We ran OFR2 on orthorhombic BaSO4 (barium sulphate) (space group Pnma) and found that its calculated lowest direct bandgap is 6.265 eV.
When a neutral Mo-on-W antisite in WMoC (space group P-3m1) (24-atom cell) is calculated with r²SCAN, the density of electronic states g(E) within roughly 0.4 eV on either side of the Fermi level is 0.476 states/eV per atom.
We ran PET-OMat-S (machine-learned potential) on NbNi2Al (space group P63/mmc) (remark: without LO-TO splitting) and found that its highest optical phonon frequency at Γ is 371 1/cm.
When Ir_Si in hexagonal yttrium disilicide (1 out of 24) is calculated with HSE06 (remark: doubtful: it includes the strain energy of another functional's geometry), the energy of substitution is -3.36 eV.